formula & system & theory & chlorine–germanium bond length to the surface before the kick [angstrom] & pre-recoil Bader charge Q$_{B}$ of the Cl that receives the kick [e] \\
\hline
initially bare Ge(100), with buckled dimers (p(2×2)), then modified (added Cl: 1.6 per nm²) & recoil ejection of Cl from the surface, kick along the outward normal to the Cl atom, which has 1 Cl-Ge bond to the surface and is outermost, 1.28 nm² cell at 0 K & r2SCAN meta-GGA & 2.19 & -0.54 \\